Calculated properties

1. c-Si, Ni-Ga pair (Ni_{i}–Ga_{Si}), charge -1, atom: Ni with 6 Si at 2.30 to 2.38 Å, part of the defect: HSE06 ΔSCF on r2SCAN geometries (remark: such values missed their lab check, which had only other elements; one k-point can split like atoms by about 0.3 eV) Ni 2p XPS chemical shift vs. interstitial Ni (q = 0) -0.43 eV
2. bond-breaking step that turns adsorbed HCHO into adsorbed CH2 plus oxygen adatom on Co/Si-terminated CoSi2(110): r2SCAN+rVV10//rev-vdW-DF2 (remark: not checked against measurements) energy of reaction with all species adsorbed separately -1.46 eV
3. amorphous In-Ga-Zn oxide (In:Ga:Zn = 1:1:4), Zn atom (bonded to 5 O at 1.97 to 2.48 Å), defect-free, quenched sample 6: LAK on r2SCAN geometries (remark: such values missed their lab check; a learned potential made the glass) ⁶⁷Zn quadrupole coupling constant (C_Q) -18.5 MHz
4. GaN [P6_3mc], O interstitial at the c-screw threading dislocation, b = [0001], line direction [0001], lowest-energy core found, one defect every 10.4 Å along the line: r²SCAN nearest-neighbor distance of O in bulk, q = 0 1.46 Å, Löwdin charge of O in the bulk, charge state 0 -0.46 e, defect-induced volume change upon relaxation in the bulk, charge 0 10.5 Å³
5. gaseous SnHEt, name: ethylhydridotin: G0W0@ωB97X-D3(BJ)//ωB97X-D3(BJ) (remark: not checked against measurements) binding energy of the occupied level numbered 8 from the HOMO, degenerate sets counted once 20.1 eV, binding energy of the occupied level numbered 9 from the HOMO, degenerate sets counted once 23.9 eV
6. m-HfO2, H-Ti pair (H_{i}–Ti_{Hf}), total spin moment of 0 μB in the -1 charge state and 1 μB in the -2 charge state, with a metastable structure in the -1 charge state: HSE06 (remark: one charge is never the lowest (negative U); the pair isn't bound at some charges; the host also self-traps holes; such energies were too low in their lab check) Eem^vert (h⁺ capture, initial q = -2) 2.88 eV, vertical photoionization energy for hole emission from charge state -1 5.01 eV
7. glassy SiO_x at x = 1.75 (Si40O70 structural model), reaction Si-O + HBr → Si-Br + H-O of one molecule with one Si-O bond, cleavage of one 1.65 Å bond selected for a low-lying TS, attacked Si coordinated to 3 O and 1 Si, departing O to 2 Si, bond angle 135° at that O: r2SCAN+rVV10 (remark: not checked against measurements; the glass is a bond-switching model) E(pre-reaction complex) − E(empty glass) − E(free molecule) -0.18 eV
8. pristine (1-102) facet of α-Al2O3, etch step CF3I(g) → CF3 (on 1 Al and 1 O) + I (on 2 Al) (CF3I breaking its C-I bond), in-plane cell area of 1.22 nm²: r2SCAN+rVV10 (remark: charges from the smooth valence density) Bader charge QB (reacting Al, TS) 2.48 e, Bader charge QB (reacting O, TS) -1.33 e, Bader charge QB (reacting C, TS) 1.92 e, Bader charge QB (reacting I, TS) -0.32 e
9. C diffusion along the coincidence interface of Mo(001) with TiN(001), matched at 8:9 surface cells, rotated by 45°, TiN strained by -0.7% and -0.7%: RPBE (remark: the same calculation in r2SCAN missed its lab check; an idealized interface) E_seg relative to the most stable bulk Mo site (negative = bound) -2.05 eV
10. surface reaction WO2Cl2_ad → WO2Cl_ad + Cl_ad on Si-terminated WSi2(112) (tetragonal phase) in the presence of 5.6 coadsorbed I per nm², A = 1.24 nm²: RPBE//rev-vdW-DF2 (remark: the saddle has no imaginary mode on a rigid slab; the surface itself rearranges; counts from the reactant's rearranged layer; the top may be too high, as its layer is in a higher form than the reactant's; may include a further rebuilding of the surface) transition-state energy referenced to the vapor-phase reactant 1.99 eV, ETS(covered) − ETS(clean), both relative to the gas phase 2.97 eV
11. Ti(CH3CH(CH3)O)4/SiH3CH3 thermal ALD of TiSi2 on Si-terminated C49-TiSi2(021) (a < c < b setting), doses: 10 Pa for 2 s then 100 Pa for 10 s, with 5 s purges: a mean-field microkinetic model on rev-vdW-DF2 (worse than guessing on published processes) (remark: this model missed its lab check; growth from the precursor alone may be false; the model has no sink for the precursor's carbon, so any that stays limits growth; no growth of TiSi2, with solid SiC favoured; that may be false, as this functional puts deposition too far uphill; the precursor alone deposits more if its residues can form a compound) net Si growth per cycle at 400 °C 0.00 atoms/nm², net Ti growth per cycle at 400 °C 0.00 atoms/nm²
12. YMg2Cu9 [P6_3/mmc], r2SCAN-optimized geometry: HSE06 + Boltzmann transport with a constant mean free path (remark: the same calculation in r2SCAN missed its lab check; so anisotropic that a polycrystal's value can lie far from the mean) single-band carrier concentration at 295 K from the absolute value of the mean RH 6.93 ×10²² cm⁻³, Hall mobility at 295 K divided by the mean free path in nm 0.664 cm²/Vs
13. the reaction Al(N(CH3)2)(Me-amd)* → Al(N(CH3)2)* + Me-amd* on Al/Cu-terminated η2-CuAl(001) (axes b < c < a), Me-amd: N,N'-dimethylacetamidinate: rev-vdW-DF2 (remark: the saddle has no imaginary mode on a rigid slab; DFT didn't follow the whole path) stretched Al-N bond length in the TS geometry (bond breaking) 2.10 Å, q_ads(TS), net Bader charge -0.56 e, zero-point vibrational energy correction to the forward reaction barrier 0.04 eV
14. gaseous GaEt, name: ethylgallium: binary-encounter-Bethe (BEB) theory on G0W0 levels//ωB97X-D3(BJ) (remark: not checked against measurements) total ionization cross section at an incident electron energy of 50 eV 9.73 Å², total ionization cross section at an incident electron energy of 70 eV 10.0 Å², total ionization cross section at an incident electron energy of 100 eV 9.61 Å², total ionization cross section at an incident electron energy of 200 eV 7.63 Å², total ionization cross section at an incident electron energy of 500 eV 4.63 Å², total ionization cross section at an incident electron energy of 1000 eV 2.89 Å²
15. α-cristobalite SiO2(101) surface with 4.9 single silanol groups per nm², gain peak (mostly the O-H stretch of hydrogen-bonded OH bonded to Si) in the infrared difference spectrum (after less before, reacting groups only, field normal to the surface, 20 cm-1 line width) of the step O-HfBr3* + H2S → O-HfBr2(SH)* + HBr (earlier: HfBr4 binds at O-H and loses Br as HBr), simulation cell of 1.6 nm²: r2SCAN+rVV10 (remark: such values missed their lab check in r2SCAN+rVV10; the product may have lower forms) ν̃_harm 3406 cm^-1
16. Fd-3m diamond doped to a level of 2.8×10²¹/cm³ by replacing 1.56% of its C with Sb, periodically doped with neutral impurities, r2SCAN cell parameters from before doping, excluding SOC: LAK on r2SCAN geometries (remark: the same calculation in HSE06 missed its lab check) theoretical change in Eg on adding as many electrons to the undoped host in jellium -0.015 eV, Drude effective mass of the pure host with as many conduction electrons on a homogeneous positive background 0.430 m_e, bare plasma frequency ωp of the dopant-free host with equally many electrons in jellium 2.98 eV